Calculated properties

Crystal, Symmetry, System, Method, Remark, Result, experiment
N4 Nb2 Ta1 Ti1, "P4/mmm, tetragonal", -, SevenNet-0 (machine-learned potential), doubtful: it relaxed to a cell whose proportions differ from the given one's by over 8%, formation energy per atom -1.15 eV per atom, -
Ti4Al2CN, P-3m1, -1.2% biaxial strain in the (10-10) plane, DFT (PBEsol), -, N(E) within ~0.2 eV of EF 0.442 states/eV per atom; E_strain 4.331 meV per atom; mean in-plane stress σ∥ (positive = tensile) -4.377 GPa, -
Cl6 K3 Mn1 Na1, "R3̄c, rhombohedral", spins antiparallel between neighbouring (0001) planes, PBE+U, -, total magnetic moment per atom 0.00 μB/atom, -
Co3 F8 Li4 O1, "Cm, monoclinic", (100) plane strained biaxially by -2%, DFT (PBEsol), -, total magnetic moment per atom 0.56 μB/atom, -
SiC (silicon carbide), "P3m1, trigonal", (101̄0) plane strained biaxially by -3%, PET-OMAD-S (machine-learned potential), -, E_strain 32.38 meV per atom; mean in-plane stress σ∥ (positive = tensile) -17.34 GPa, -
C54 titanium disilicide, -, under 16 GPa, DFT (PBEsol), -, longest Si–X distance (X = first-shell neighbor) 2.679 Å; volume strain εV -8.356 %, -
SnS (tin monosulfide), -, "two-dimensional crystal, biaxially strained in plane by +1.5%", HSE06@PBE, -, ionization potential 4.78 eV, -
C4 Nb1 Ta2 Ti1, "Cmmm, orthorhombic", (001) plane strained biaxially by +1.6%, r2SCAN meta-GGA, -, N(E) within ~0.2 eV of EF 0.305 states/eV per atom, -
In1 N4 Sc2 Y1, "Pmm2, orthorhombic", (001) plane strained biaxially by -2%, DFT (PBEsol), -, electron effective mass m* 0.24 m₀, -
B2 Co1 Fe1, "P2₁/m, monoclinic", (010) plane strained biaxially by +2.4%, DFT (PBEsol), -, total magnetic moment per atom 0.00 μB/atom, -
rhombohedral perovskite potassium niobate, -, -, GW (G0W0 from PBE), -, theoretical energy gap 3.46 eV, -
C3 Ge1 Si4, "Cm, monoclinic", -1.5% [010] uniaxial strain, DFT (PBE), -, N(E) within ~0.2 eV of EF 0.150 states/eV per atom; uniaxial stress (tension positive) -4.547 GPa, -
CrSe₂ (chromium diselenide), -, two-dimensional crystal, LDA (VWN), -, theoretical energy gap 0.00 eV, -
Al3 As4 Ga3 P2, "P3m1, trigonal", shear strain of +2.25% between the [11̄00] and [0001] directions, GLLB-SC, -, hole effective mass mh* harmonically averaged over directions 0.241 m₀, -
In2Ga2P3Sb, Amm2, +2% biaxial strain in the (010) plane, LAK, -, theoretical energy gap 0.23 eV, -
Ge1 O4 Ti1, "P4̄2₁m, tetragonal", -, DFT (PBE), without LO-TO splitting, ω_max(Γ) 773 cm⁻¹, -
Ge1 Pt4 Si1, "P6̄m2, hexagonal", under 6 GPa, DFT (PBE), -, atomic volume 15.1 Å3/atom, -
Al1 As6 Ga7 P2, "R3, rhombohedral", (0001) plane strained biaxially by +2.4%, r2SCAN+D3(BJ), -, E_strain 11.32 meV per atom; mean in-plane stress σ∥ (positive = tensile) 3.747 GPa, -
Ag6AsPS6, R3, -, DFT (PBEsol), -, electron effective mass m* 0.45 m₀, -
Cs1 Li1 O6 Ta2, "Amm2, orthorhombic", at the lattice parameters of RbLiTa₂O₆, HSE06@PBE, -, theoretical min. direct gap 4.656 eV, -
Sr2PbSnO6, I4/m, -, mBJ, -, electron effective mass m* 0.33 m₀, -
Mo2 N2 Ta1 W1, "P2₁/m, monoclinic", +1.5% [100] uniaxial strain, SevenNet-0 (machine-learned potential), -, E_strain 1.312 meV per atom; uniaxial stress (tension positive) 2.255 GPa, -
SiO2, C2, -3% uniaxial strain along [010], PBE0, -, theoretical energy gap 8.32 eV, unstrained SiO2 (amorphous): band gap = 8.9 eV (approximate)
Pt1 Se6 Sn1 V1, "P3m1, trigonal", (0001) plane strained biaxially by +2%, r2SCAN meta-GGA, -, N(E) within ~0.2 eV of EF 0.388 states/eV per atom; spin polarisation in the vicinity of the Fermi level 74.32 %; largest atomic spin magnetic moment 1.758 μ_B, -